DFT results

[DFT-r2SCAN] intermetallic Ag₆Sn [P3, no. 143], no spin: formation energy per atom = 0.01 eV atom⁻¹